formula & space group & method & remark & result \\
\hline
Cs3RuO2 & P42/mnm & r2SCAN & - & density 4.85 g/cm³; cohesive energy 3.24 eV/atom \\
Sc3Co2Al & Fd-3m & r2SCAN & - & net moment 0.00 μB per atom \\
Ti5Co8Cu2In5 & I4/m & r2SCAN & - & density 8.22 g/cm³; energy above competing phases 19 meV/atom; cohesive energy 4.29 eV/atom; states at Fermi level 0.38 per eV per atom \\
PbSnTe2 & Fd-3m & r²SCAN+rVV10 & - & volume 33.0 Å³ per atom \\
BaNiO2 & Cmcm & r²SCAN+U & - & density 6.03 g/cm³ \\
CuGa3O5 & P63mc & r2SCAN & - & energy of formation -1.62 eV per atom \\
ErNi2ScO5 & P-1 & HSE06 & 4f levels left out & calculated least direct gap 4.81 eV \\
Sc2TiO5 & C2/m & r2SCAN & - & shear modulus 73 GPa; Young's modulus 191 GPa \\